wulfenite (PbMoO4) (space group I41/a), La on Pb's site by the study of a defect in DD-RSH-CAM (with r²SCAN's lattice and size correction) => donor level below the CBM (DD-RSH-CAM) 0.97 eV, depth of the deepest CTL from the closest band edge (DD-RSH-CAM functional) 0.97 eV